DFT results

According to HSE06, C8H11N5 (P-1) has a computed bandgap of 4.34 eV.
According to r²SCAN+U, MgTi3O6 (R-3) has a computed bandgap of 1.05 eV.
According to HSE06, Cs5BrF4 (C2/m) has a computed bandgap of 5.80 eV.
At the HSE06 level, Sr2CoScPO3 (P4/nmm) shows a computed bandgap of 0.00 eV.
According to r2SCAN, LaPdAl (Pnma) has a computed bandgap of 0.00 eV.
At the HSE06 level, Ni7Pd5 (C2/m) shows a computed bandgap of 0.00 eV.
According to HSE06, Cd3BeS4 (I-42m) has a computed bandgap of 2.70 eV.
At the r²SCAN+U level, Cs2SrPu3O12 (P-1) shows a computed bandgap of 1.56 eV.
At the HSE06 level, Ca3Cr3N5 (P-1) shows a computed bandgap of 0.41 eV.
According to r2SCAN, TaFe4Au (F-43m) has a computed bandgap of 0.00 eV.
According to HSE06, AgTiVO5 (C2/c) has a computed bandgap of 2.78 eV.
According to r²SCAN+U, Rb2CrF5 (Pnma) has a computed bandgap of 3.97 eV.
At the HSE06 level, AgCd2IO6 (R3) shows a computed bandgap of 1.46 eV.
According to HSE06, Hf2Se3 (C2/c) has a computed bandgap of 0.00 eV.
At the HSE06 level, BaCo2(PO4)2 (R-3) shows a computed bandgap of 3.95 eV.
At the HSE06 level, Sr2TcO4 (I4/mmm) shows a computed bandgap of 2.81 eV.
According to HSE06, MgCrO4 (Cmcm) has a computed bandgap of 3.78 eV.
According to HSE06, ordered In0.5Al0.5Se (C2/m) has a computed bandgap of 0.00 eV.
At the r2SCAN level, Mg5Ge2Bi2 (Cmce) shows a computed bandgap of 0.00 eV.
According to HSE06, Na2PtC2 (P-3m1) has a computed bandgap of 0.91 eV.
At the HSE06 level, C4H8BrNO2 (P212121) shows a computed bandgap of 5.87 eV.
According to HSE06, Mg2Ag7Sn2Sb (Cmmm) has a computed bandgap of 0.00 eV.
According to HSE06, K2PtNpO6 (I4/mmm) has a computed bandgap of 0.25 eV.
According to r2SCAN, Ba9Ge4O (I4/m) has a computed bandgap of 0.31 eV.
According to r²SCAN+U, K4Mg3VF12 (Im-3m) has a computed bandgap of 3.26 eV.
According to r2SCAN, VRhIrGa (I-4m2) has a computed bandgap of 0.00 eV.
At the r²SCAN+U level, CaEu2Cu2O6 (C2/c) shows a computed bandgap of 0.00 eV.
At the HSE06 level, La2NiSnO6 (P21/c) shows a computed bandgap of 4.76 eV.
According to HSE06, EuLu2Po4 (P2/m) has a computed bandgap of 0.69 eV.
At the r2SCAN level, PrHf3F15 (R3m) (remark: 4f levels left out) shows a computed bandgap of 7.58 eV.
According to HSE06, SrGa4O7 (C2/c) has a computed bandgap of 4.37 eV.
According to HSE06, Ba6AmO8 (Fm-3m) has a computed bandgap of 2.45 eV.